PBEsol ΔSCF on r2SCAN geometries run on cubic Sc2O3 [Ia-3], vacancy of O, charge +2, atom: O with 4 Sc at 2.00 to 2.34 Å, 2.7 Å from the defect (remark: such values missed their lab check) finished: EB(O 1s) − EB(O 1s, perfect crystal) = 0.66 eV
PBEsol ΔSCF on r2SCAN+rVV10 geometries run on amorphous Al2O3 with 7.2 OH groups/nm², O atom (bonded to H and C; donating an H bond to O) of intact adsorbed hexafluoroacetylacetone (enol), coverage 0.90 per nm² (remark: not checked against measurements; one small patch, and a learned potential made the glass; the surface is metastable, as it has a lower form) finished: core-level O 1s binding-energy shift (relative to O bonded to H and C in gaseous Hhfac) = -1.64 eV
r2SCAN ΔSCF run on amorphous In-Ga-Zn oxide (In:Ga:Zn = 1:1:2), O atom (of those within 4 Å) whose 1s level changes most at an O vacancy (charge 0) (remark: not checked against measurements; a learned potential made the glass; some sites may ionize in a larger cell; some sites aren't minima in HSE06; some sites include a lasting rearrangement of the glass) finished: O 1s core-level shift (CLS) averaged over 21 sites and referenced to the mean O binding energy in the defect-free film = -0.18 eV, minimum ΔEB(O 1s) over 21 sites, referenced to the mean for O in the defect-free film = -1.13 eV, Eb(O 1s, highest of 21 sites) − Eb(O 1s, defect-free film mean) = 0.76 eV, 1-standard-deviation spread of the O 1s XPS chemical shift over 21 sites = 0.46 eV, ΔEB(O 1s) relative to the O average in the defect-free film (mean of the 4 sites coordinated to 1 In, 1 Ga and 2 Zn) = -0.10 eV, site-averaged oxygen 1s core-electron binding energy shift (ΔCEBE) for the 3 sites bonded to 1 indium and 3 zinc atoms, relative to the oxygen mean in the defect-free film = -0.15 eV
r2SCAN ΔSCF run on metal-insulator-metal stack (amorphous ZrO2, TiN(001) electrodes, O excess of 5.2 atoms/nm²), added O atom (bonded to 2 Ti at 1.99 to 2.00 Å and 2 Zr at 2.20 to 2.67 Å; 1.9 Å into the amorphous ZrO2 from the electrode's outer plane) at interstitial O (1.9 Å into the amorphous ZrO2 from the electrode's outer plane) in a stack (remark: atoms' shifts narrowly missed their lab check; one small model of the interface; includes a wider rearrangement of the stack; the shift's zero is unsure by a few tenths of an eV) finished: O 1s CLS vs. the mean BE 3–5.5 Å from the metal in defect-free a-ZrO2 = -0.36 eV
LAK ΔSCF on r2SCAN geometries run on amorphous InGaZnO_x (In/Ga/Zn molar ratio 10/1/1), O atom (neighbours In at 2.07 Å (which has 5 O), In at 2.14 Å (6 O), In at 2.15 Å (5 O), In at 2.19 Å (6 O)), defect-free, quenched sample 1 (remark: not checked against measurements; a learned potential made the glass) finished: O 1s XPS binding energy shift vs. the mean over O atoms in the defect-free film = -0.10 eV
HSE06 ΔSCF on r2SCAN geometries run on monoclinic InGaZnO4 [P2/m], zinc monovacancy (V_Zn), Ga and Zn ordered in rows, charge -2, atom: O with 2 Ga at 1.83 to 1.96 Å and 1 Zn at 1.91 Å, 2.1 Å from the defect (remark: such values missed their lab check) finished: O 1s binding energy shift with respect to the corresponding site in the pristine bulk = -1.37 eV, O 1s binding energy minus its site-averaged value in the defect-free lattice = -1.30 eV
r2SCAN ΔSCF run on quartz (SiO2) [P3221], hydrogen-fluorine pair (H_i–F_O), charge 0, atom: O with 2 Si at 1.59 to 1.60 Å, 2.4 Å from the defect (remark: such values missed their lab check) finished: EB(O 1s) − EB(O 1s, perfect crystal) = -0.23 eV, initial-state contribution to the O 1s core-level shift relative to the perfect crystal = -0.24 eV, final-state term of the O 1s CLS (referenced to the defect-free bulk) = 0.01 eV
r2SCAN ΔSCF on HSE06 geometries run on amorphous Al2O3 film on amorphous InGa3Zn2O8, O atom (bonded to 3 Al at 1.77 to 2.01 Å; 4.1 Å from the defect's centre; 4.1 Å into the amorphous Al2O3 from the interface) at an O vacancy (charge +2; 5.2 Å into the amorphous Al2O3 from the interface) in a stack (remark: atoms' shifts narrowly missed their lab check; one small model of the interface) finished: ΔBE (O 1s, same atom, with defect minus without) = 1.94 eV
LAK ΔSCF on r2SCAN geometries run on amorphous In-Ga-Zn oxide (In:Ga:Zn = 2:1:1), O atom (neighbours Ga at 1.82 Å (which has 4 O), Zn at 1.99 Å (4 O), In at 2.09 Å (5 O); 2.85 Å from the defect) at an O vacancy (charge +2; the missing O was bonded to 2 In and 1 Ga; nearest metals In at 2.2 Å, Ga at 2.9 Å, Zn at 3.2 Å, In at 3.4 Å and Ga at 3.8 Å) (remark: not checked against measurements; a learned potential made the glass; without the cell's charged background, about 0.2 eV higher per unit of positive charge) finished: O 1s XPS binding energy shift vs. the mean over O atoms in the defect-free film = 0.27 eV
HSE06 ΔSCF on r2SCAN geometries run on amorphous InGaZnO_x (In/Ga/Zn molar ratio 4/1/1), O atom (of a hydroxyl; neighbours In at 2.06 Å (which has 5 O), In at 2.12 Å (6 O); H at 0.974 Å; 0.97 Å from the defect) at interstitial H (charge -1; as a hydroxyl; nearest metals Zn at 2.2 Å, In at 2.4 Å, In at 2.6 Å, Ga at 2.7 Å and Zn at 3.2 Å) (remark: a learned potential made the glass; the structure isn't a minimum in HSE06; metals trap two of the electrons, and in HSE06 such forms are almost never as stable as charge +1; includes a lasting rearrangement of the glass; without the cell's charged background, about 0.2 eV higher per unit of positive charge) finished: O 1s XPS binding energy shift vs. the mean over O atoms in the defect-free film = 1.32 eV
PBEsol ΔSCF on r2SCAN+rVV10 geometries run on bare monoclinic HfO2(001), O atom (in C2H5O; bonded to C, and to 2 Hf of the surface) of reacted EtOH (split into C2H5O (on Hf) and H (on O)), coverage 0.95 per nm² (remark: not checked against measurements; the surface is metastable, as it has a lower form; other products may be lower) finished: core-level O 1s binding-energy shift (relative to O bonded to H and C in gaseous EtOH) = -1.48 eV
HSE06 ΔSCF on r2SCAN geometries run on amorphous InGaZnO_x (In/Ga/Zn molar ratio 1/3/2), O atom (neighbours Ga at 1.87 Å (which has 4 O), In at 2.08 Å (5 O), In at 2.48 Å (6 O)), defect-free, quenched sample 1 (remark: not checked against measurements; a learned potential made the glass) finished: O 1s XPS binding energy shift vs. the mean over O atoms in the defect-free film = -0.77 eV